{"formula": "pristine am-InGaZnO4 surface", "case": "Si atom (bonded to H and 3 N, and to O of the surface) of intact adsorbed SiH(NMe2)3, at a coverage of 0.86/nm²", "xc": "PBEsol ΔSCF on r²SCAN+rVV10 geometries", "remark": "its lab check passed, but had no case like this; one small patch, and a learned potential made the glass; at best metastable, as a reacted form is lower; a bond of the surface opens", "BE(Si 2p3/2) relative to E_vac of the surface prior to adsorption (single-line experimental calibration) [eV]": 106.82}
{"formula": "wurtzite ZnO", "sg": "P63mc", "case": "Ti migration by the vacancy mechanism, path: the lowest for long-range travel within one plane, on Zn's site, paired with a vacancy of Zn, charge 0", "xc": "r²SCAN", "remark": "a rival form or path lies close; not checked against measurements", "lowest principal value of the migration dipole tensor, P_saddle − ⟨P_ground⟩ with the ground state averaged over its orientations (positive when it dilates the lattice) [eV]": -16.0, "intermediate principal value of the saddle-point elastic dipole tensor relative to the orientation-averaged ground state (positive = expansive) [eV]": -5.5, "maximum eigenvalue of the elastic dipole difference P_saddle − ⟨Pgs⟩, with ⟨ ⟩ the average over orientations (positive = expansive) [eV]": -3.8}